Calculated properties

| crystal | space group | functional | remark | result |
|---|---|---|---|---|
| F-43m ZnS(110) on Cmc21 Bi2GeO5(100), fit 2 | - | r2SCAN+rVV10 | - | work of separation 0.505 J/m²; closest atomic contact across the interface 1.99 Å; interface dipole Δ -0.0983 eV |
| orthorhombic HfZr₂N | Cmc2₁ | r2SCAN+rVV10 with HSE06's edges | - | n-type Schottky barrier height on GaN(101̄0) (r2SCAN+rVV10 with HSE06 band edges) 1.71 eV; Schottky barrier EF − EV at the junction with GaN(101̄0) (r2SCAN+rVV10, HSE06-corrected band edges) 1.54 eV |
| ZnCdTe (Zn content 31.25%)/Hg₀.₃₇₅Zn₀.₁₂₅Cd₀.₅Te heterojunction (substrate: Zn₀.₃₇₅Cd₀.₆₂₅Te(001)) | - | HSE06 with spin–orbit coupling | - | CBM of Hg₀.₃₇₅Zn₀.₁₂₅Cd₀.₅Te relative to Zn₀.₃₁₂₅Cd₀.₆₈₇₅Te -0.510 eV; VBM of Zn₀.₃₁₂₅Cd₀.₆₈₇₅Te relative to Hg₀.₃₇₅Zn₀.₁₂₅Cd₀.₅Te -0.234 eV; calculated band gap of Zn₀.₃₁₂₅Cd₀.₆₈₇₅Te 1.40 eV; calculated band gap of Hg₀.₃₇₅Zn₀.₁₂₅Cd₀.₅Te 0.659 eV |
| Ni₃Be/SiO₂ | - | r2SCAN with HSE06 band edges | a learned potential made the glass; doubtful | p-type SBH 5.01 eV |
| Pd(100)–1L InSe interface | - | r2SCAN+rVV10 | - | work of separation without relaxation 1.38 J/m²; interlayer distance 2.12 Å; contact work function 5.15 eV; vacuum level (VL) shift due to the added sheet -0.410 eV |
| CdSe(101̄0) covered by HfGe₂ | - | r2SCAN with HSE06 band edges | this method failed a lab check: a barrier's change between two contacts on one III–V crystal; this method failed a lab check: a barrier's change between two nitrides or other such compounds on Si or Ge | n-type SBH -0.477 eV; p-type SBH 1.89 eV |
| fcc Ag(111)/orthorhombic Sr₂Si(100) interface | - | r2SCAN+rVV10 with HSE06 band edges | this method failed a lab check: a barrier's change between two metals on one substrate | n-type SBH 0.497 eV; p-type SBH 0.295 eV |
| CdSe(0001̄) covered by Bi | - | r2SCAN with HSE06 band edges | this method failed a lab check: a barrier's change between two contacts on one III–V crystal; this method failed a lab check: a barrier's change between two nitrides or other such compounds on Si or Ge | n-type SBH 0.290 eV; p-type SBH 1.13 eV |